Computed values

Formula  Symmetry  Method  Result
monoclinic BiSb7Te12  C2/m  r2SCAN+rVV10  exfoliation energy 19.9 meV/Å²; depth of a free layer's highest filled level below the vacuum's 5.15 eV; net moment of a free layer 0 μB per nm²; calculated excess of a free layer's band gap over the crystal's 0.62 eV; step in the vacuum level across a free layer 0.00 eV
rhombohedral InSbTe3  R3m  r2SCAN+rVV10  exfoliation energy 19.8 meV/Å²
triclinic Si2Te  P-1  r2SCAN+U+rVV10  exfoliation energy 23.9 meV/Å²; exfoliation energy without the dispersion term 8.39 meV/Å²
2H-molybdenum diselenide  -  r2SCAN+rVV10  exfoliation energy 23.1 meV/Å²; exfoliation energy without the dispersion term 4.06 meV/Å²
triclinic Ge8Se7S  P-1  r2SCAN+rVV10  exfoliation energy 29.7 meV/Å²
1T-ZrTe2  P-3m1  r2SCAN+rVV10  exfoliation energy 20.6 meV/Å²; exfoliation energy without the dispersion term 5.77 meV/Å²
Ge3Te4  R-3m  r2SCAN+D4  exfoliation energy 18.8 meV/Å²
monoclinic Co2ReTe4  C2/m  r2SCAN+rVV10  exfoliation energy 23.4 meV/Å²
rhombohedral Sn2O3 (tin sesquioxide)  R-3  r2SCAN+rVV10  exfoliation energy 15.3 meV/Å²
orthorhombic GeNb3Te6  Pnma  r2SCAN+rVV10  exfoliation energy 22.84 meV/Å²
ZrTe3  P21/m  r2SCAN+D4  exfoliation energy 18.7 meV/Å²
rhombohedral Bi2Te3 (bismuth telluride)  R-3m  r2SCAN+D3  exfoliation energy 19.8 meV/Å²
trigonal Gd2NCl2  P-3m1  r2SCAN+rVV10  exfoliation energy 15.1 meV/Å²
trigonal Eu2PBr2  P-3m1  r2SCAN+rVV10  exfoliation energy 12.4 meV/Å²; exfoliation energy without the dispersion term 2.03 meV/Å²
monoclinic GeNb2Te4  P21/c  r2SCAN+rVV10  exfoliation energy 20.4 meV/Å²; exfoliation energy without the dispersion term 3.96 meV/Å²
monoclinic ScSe3  P21/m  optB86b-vdW  exfoliation energy 23.2 meV/Å²
orthorhombic YInSe3  Cmc21  r2SCAN+rVV10  exfoliation energy 15.7 meV/Å²; exfoliation energy without the dispersion term 3.36 meV/Å²
Sb3AsTe6  Cm  r2SCAN+D4  exfoliation energy 16.8 meV/Å²; depth of a free layer's highest filled level below the vacuum's 4.91 eV; net moment of a free layer 0 μB per nm²; calculated excess of a free layer's least direct gap over its band gap 0.20 eV; calculated excess of a free layer's band gap over the crystal's 0.27 eV
triclinic Ge4Te3Se  P-1  r2SCAN+D4  exfoliation energy 22.4 meV/Å²; depth of a free layer's highest filled level below the vacuum's 4.332 eV; net moment of a free layer 0 μB per nm²; calculated excess of a free layer's least direct gap over its band gap 0.00 eV; calculated excess of a free layer's band gap over the crystal's 0.42 eV
monoclinic TiS3 (titanium trisulfide)  P21/m  r2SCAN+rVV10  exfoliation energy 22.2 meV/Å²; exfoliation energy without the dispersion term 5.19 meV/Å²
monoclinic ZnIn2TeS3  P2/m  r2SCAN+rVV10  exfoliation energy 17.0 meV/Å²; depth of a free layer's highest filled level below the vacuum's 5.874 eV; net moment of a free layer 0 μB per nm²; calculated excess of a free layer's least direct gap over its band gap 0.00 eV; calculated excess of a free layer's band gap over the crystal's 0.12 eV
rhombohedral HoB  R-3m  r2SCAN+D4  exfoliation energy 123.15 meV/Å²
rhombohedral Ho2NBr2  R-3m  r2SCAN+rVV10  exfoliation energy 17.12 meV/Å²
monoclinic Fe2Ga2Se5  C2/m  r2SCAN+rVV10  exfoliation energy 16.7 meV/Å²; exfoliation energy without the dispersion term 2.9 meV/Å²
rhombohedral BiSbTe3  R3m  r2SCAN+rVV10  exfoliation energy 19.7 meV/Å²; depth of a free layer's highest filled level below the vacuum's 5.299 eV; net moment of a free layer 0 μB per nm²; calculated excess of a free layer's least direct gap over its band gap 0.17 eV; calculated excess of a free layer's band gap over the crystal's 0.53 eV
2H-tungsten ditelluride  -  r2SCAN+D4  exfoliation energy 20.4 meV/Å²; depth of a free layer's highest filled level below the vacuum's 4.838 eV; net moment of a free layer 0 μB per nm²; calculated excess of a free layer's least direct gap over its band gap 0.00 eV; calculated excess of a free layer's band gap over the crystal's 0.16 eV
monoclinic TaS3  P21/m  r2SCAN+rVV10  exfoliation energy 23.9 meV/Å²; exfoliation energy without the dispersion term 4.97 meV/Å²
rhombohedral CaSb2Te4  R-3m  r2SCAN+rVV10  exfoliation energy 18.9 meV/Å²; depth of a free layer's highest filled level below the vacuum's 5.278 eV; net moment of a free layer 0 μB per nm²; calculated excess of a free layer's least direct gap over its band gap 0.18 eV; calculated excess of a free layer's band gap over the crystal's 0.52 eV
trigonal Ge2Te3  P-31m  r2SCAN+D4  exfoliation energy 12.6 meV/Å²
rhombohedral Bi2GeS4  R-3m  r2SCAN+rVV10  exfoliation energy 17.7 meV/Å²; exfoliation energy without the dispersion term 2.91 meV/Å²
monoclinic NiPTe3  C2/m  r2SCAN+rVV10  exfoliation energy 18.7 meV/Å²; exfoliation energy without the dispersion term 3.91 meV/Å²
rhombohedral BiSbTeSe2  R3m  r2SCAN+rVV10  exfoliation energy 20.5 meV/Å²; depth of a free layer's highest filled level below the vacuum's 5.609 eV; net moment of a free layer 0 μB per nm²; calculated excess of a free layer's least direct gap over its band gap 0.28 eV; calculated excess of a free layer's band gap over the crystal's 0.47 eV